Simulation summary

With PBEsol + transition-state theory with r2SCAN vibrations, we obtain for Lu1 Si1 [Cmcm, no. 63] (0.2 at.% excess Si) (remark: the same calculation in r2SCAN missed its lab check on diffusion in compounds; a lower path may exist) a Arrhenius activation energy at 300 °C of the net-transport (not tracer) diffusivity of Lu (along c) of 2.46 eV, a log10 of the net-transport (not tracer) diffusivity of Lu in cm²/s at 100 °C (along c) of -38.8, a log10 of the net-transport (not tracer) diffusivity of Lu in cm²/s at 300 °C (along c) of -27.3 and a log10 of the net-transport (not tracer) diffusivity of Lu in cm²/s at 400 °C (along c) of -24.1.